Computed values

gas-phase abstraction Mo(PhMe)2 + CH3 → Mo(cyclo[C(CH2)CHCHCHCHCH])(PhMe) + CH4 by PBE0-D3(BJ)//ωB97X-D3(BJ) (remark: the same calculation in ωB97M-V missed its lab check on activation energies) -> H(TS) − H(separated reactants) at 298 K on the doublet (S = 1/2) surface 34.9 kJ/mol
protonolysis reaction ZnH(C₂H₅)(g) + H₂(g) → ZnH₂(g) + C₂H₆(g) by PBE0-D3(BJ)//ωB97X-D3(BJ) (remark: the same calculation in ωB97M-V missed its lab check on activation energies) -> singlet TS enthalpy relative to isolated reactants (T = 298 K) 149.3 kJ/mol
protonolysis reaction Mo(CH₃O)Cl₃(g) + CH₃OH(g) → Mo(CH₃O)₂Cl₂(g) + HCl(g) by PBE0-D3(BJ)//ωB97X-D3(BJ) (remark: the same calculation in ωB97M-V missed its lab check on activation energies; the saddle lies below the separated products) -> TS enthalpy relative to isolated reactants (triplet surface, T = 298 K) -18.2 kJ/mol
protonolysis reaction ReF₆(g) + HI(g) → ReF₅I(g) + HF(g) by r2SCAN-D4//ωB97X-D3(BJ) (remark: the same calculation in ωB97M-V missed its lab check on activation energies; strong spin-orbit coupling is left out) -> H(TS) − H(separated reactants) at 298 K on the doublet (S = 1/2) surface 97.5 kJ/mol
bimolecular oxidative-addition reaction between CuI(g) and CH₄(g) producing CuH(CH₃)I(g) by PBE0-D3(BJ)//ωB97X-D3(BJ) (remark: the same calculation in ωB97M-V missed its lab check on activation energies) -> TS enthalpy relative to isolated reactants (triplet surface, T = 298 K) 328.2 kJ/mol
the gas-phase protolysis RuHF4 + H2 → RuH2F3 + HF by r2SCAN-D4//ωB97X-D3(BJ) (remark: the same calculation in ωB97M-V missed its lab check on activation energies; spin-contaminated) -> H(TS) − H(separated reactants) at 298 K on the doublet (S = 1/2) surface 186.8 kJ/mol
bimolecular oxidative-addition reaction between MoBr₄(g) and CH₄(g) producing MoH(CH₃)Br₄(g) by r2SCAN-D4//ωB97X-D3(BJ) (remark: the same calculation in ωB97M-V missed its lab check on activation energies) -> singlet TS enthalpy relative to isolated reactants (T = 298 K) 192.3 kJ/mol
the gas-phase protolysis InCp + HI → InI + CpH by ωB97M-V//ωB97X-D3(BJ) (remark: this method missed its lab check on activation energies) -> singlet TS enthalpy relative to isolated reactants (T = 298 K) 46.2 kJ/mol
the gas-phase oxidative addition RhH(CO)3 + SiHCl3 → RhH2(SiCl3)(CO)3 by CCSD(T)//ωB97X-D3(BJ) (remark: the same calculation in ωB97M-V missed its lab check on activation energies; its basis overbinds saddles with such heavy atoms, so the barrier is probably too low) -> singlet TS enthalpy relative to isolated reactants (T = 298 K) -15.4 kJ/mol
the gas-phase ligand exchange RuF5 + GeH4 → RuHF4 + GeH3F by PW6B95-D3(BJ)//ωB97X-D3(BJ) (remark: not checked against measurements) -> activation enthalpy ΔH‡ at 298 K (quartet pathway, relative to isolated reactants) -42.5 kJ/mol
protonolysis reaction ZrCl₄(g) + CH₃SH(g) → Zr(CH₃S)Cl₃(g) + HCl(g) by PW6B95-D3(BJ)//ωB97X-D3(BJ) (remark: the same calculation in ωB97M-V missed its lab check on activation energies; the saddle lies below the separated products) -> singlet TS enthalpy relative to isolated reactants (T = 298 K) 55.1 kJ/mol
homogeneous gas reaction in which WH₃(O)Cl and SiH₄ swap ligands to yield WH₄(O) and SiH₃Cl by CCSD(T)//ωB97X-D3(BJ) (remark: not checked against measurements; the saddle lies below the separated products; its basis overbinds saddles with such heavy atoms, so the barrier is probably too low) -> singlet TS enthalpy relative to isolated reactants (T = 298 K) 72.6 kJ/mol